Computed values

- monoclinic Al₃Ga₂NPAs₃ (Cm): hybrid DFT (HSE06) volume 19.6 Å³ per atom
- Ti3Mo2Ni (P4/mmm): DFT (r2SCAN) density of states within about 0.2 eV of the Fermi level 1.024 states/eV per atom, Drude plasma energy (mean over directions) 5.138 eV, Drude plasma energy (in the basal plane) 5.575 eV, Drude plasma energy (along c) 4.125 eV, resistivity times mean free path, ρλ (mean over directions) 7.782 10⁻¹⁶ Ω m², resistivity times mean free path, ρλ (in the basal plane) 6.475 10⁻¹⁶ Ω m²
- rhombohedral RhNiSi₄ (R-3m): DFT (r2SCAN) resistivity times mean free path, ρλ (along c) 21.54 10⁻¹⁶ Ω m²
- triclinic InPS₃Se (P1), uniaxial [001] strain of +3%: HISS calculated band gap 3.59 eV
- monoclinic Sr₂Ag₄AlPbGe₂ (C2): AM05 density of states within about 0.4 eV of the Fermi level 0.356 states/eV per atom
- orthorhombic MgSiO₃ (magnesium metasilicate) (Ibam), +1.12% shear deformation between [001] and [010]: DFT (PBEsol) lowest optical phonon at the zone centre (negative if imaginary) 17.89 cm⁻¹
- Ti3Ta2NbC6 (P-3m1): hybrid DFT (HSE06) (remark: doubtful: it includes the strain energy of another functional's geometry) formation energy -0.92 eV per atom
- trigonal BaCa₂Sb₂ (P-3m1): DFT (r2SCAN) formation energy -1.29 eV per atom